Simulation summary

With GGA-PBE, we obtain for a sulfur substitutional on phosphorus in zinc-blende AlP (space group F-43m) (1 out of 27) a unit-cell parameter a of 5.505 Å, a mean distance between the dopant and its 4 nearest neighbours of 2.458 Å and a change in average atomic volume of -0.370 %.
With GGA-PBE, we obtain for cubic K₂ReI₆ (potassium rhenium iodide) (space group Fm-3m) a unit-cell parameter a of 11.50 Å, a crystal density of 4.481 g/cc, an average nearest-neighbour interatomic distance of 3.040 Å and a mean shortest distance from I to any other atom of 2.747 Å.